Simulation summary

wurtzite GaN, Ga-site In paired with a Ga monovacancy, charge -2, spin 1/2, about Cs symmetry, nucleus: Ga with 4 N at 1.90 to 1.97 Å, 1.9 Å from the atom with the most spin, mean of 2 alike
functional: hybrid DFT (HSE06)
remark: the isotropic part lacks core polarization
⁶⁹Ga principal hyperfine coupling constant (smallest in magnitude): -91.9 MHz
intermediate-magnitude principal value of the ⁶⁹Ga hyperfine tensor: -94.4 MHz
principal value of A(⁶⁹Ga) with the greatest magnitude: -95.3 MHz